First-principles data

Cd7Sc [Cmcm] / r2SCAN / width of the hyperbolic region 0.00 eV / interband ε2 averaged over 800–2500 nm 51
MgRh2P2 [I4/mmm] / r2SCAN / width of the hyperbolic region 0.00 eV / interband ε2 averaged over 800–2500 nm 30
Pd2Mg5Sc [Immm] / r2SCAN / width of the hyperbolic region 0.00 eV / interband ε2 averaged over 800–2500 nm 48
La4N3F [Cmmm] / r2SCAN / width of the hyperbolic region 0.00 eV / interband ε2 averaged over 800–2500 nm 8.1
InAg9Ca2 [R-3m] / r2SCAN / width of the hyperbolic region 0.00 eV / interband ε2 averaged over 800–2500 nm 55
CaNi2B2 [C2/c] / r2SCAN / width of the hyperbolic region 0.00 eV / interband ε2 averaged over 800–2500 nm 35
Au3PdTi8 [P4/mmm] / r2SCAN / width of the hyperbolic region 0.00 eV / interband ε2 averaged over 800–2500 nm 36
AlPdBa [Pbcm] / r2SCAN / width of the hyperbolic region 0.00 eV / interband ε2 averaged over 800–2500 nm 28
In3ZnMg3 [Cmmm] / r2SCAN / width of the hyperbolic region 0.00 eV / interband ε2 averaged over 800–2500 nm 67
AuLa2O2 [I4/mmm] / r2SCAN / width of the hyperbolic region 1.31 eV / interband ε2 averaged over 800–2500 nm 2.4
Ga2Cu2MgCa [P-3m1] / r2SCAN / width of the hyperbolic region 0.86 eV / interband ε2 averaged over 800–2500 nm 23
AgIrY2 [P4/mmm] / r2SCAN / width of the hyperbolic region 0.00 eV / interband ε2 averaged over 800–2500 nm 19
La2NiZn [P21/m] / r2SCAN / width of the hyperbolic region 0.00 eV / interband ε2 averaged over 800–2500 nm 45
Ca2Au3Al4Si2 [Cmmm] / r2SCAN / width of the hyperbolic region 0.00 eV / interband ε2 averaged over 800–2500 nm 24
Tm2Ni2Al [Immm] / r2SCAN / width of the hyperbolic region 0.00 eV / interband ε2 averaged over 800–2500 nm 36
Sc2Hf2Zr [R-3m] / r2SCAN / width of the hyperbolic region 0.00 eV / interband ε2 averaged over 800–2500 nm 43
AgMg2 [P-62m] / r2SCAN / width of the hyperbolic region 0.00 eV / interband ε2 averaged over 800–2500 nm 44
In2AuYb [Cmcm] / r2SCAN / width of the hyperbolic region 0.00 eV / interband ε2 averaged over 800–2500 nm 40
LaSr2Si6 [P6/mmm] / r2SCAN / width of the hyperbolic region 0.00 eV / interband ε2 averaged over 800–2500 nm 43
MgYLa [Cmcm] / r2SCAN / width of the hyperbolic region 0.00 eV / interband ε2 averaged over 800–2500 nm 44
ScPSe [P4/nmm] / r2SCAN / width of the hyperbolic region 0.85 eV / interband ε2 averaged over 800–2500 nm 7.5
RhZr6Ge2 [P-62m] / r2SCAN / width of the hyperbolic region 0.00 eV / interband ε2 averaged over 800–2500 nm 39
PdNb14Ta [Cmmm] / r2SCAN / width of the hyperbolic region 0.00 eV / interband ε2 averaged over 800–2500 nm 55
Ir3Zn2Ga2 [R-3m] / r2SCAN / width of the hyperbolic region 0.00 eV / interband ε2 averaged over 800–2500 nm 44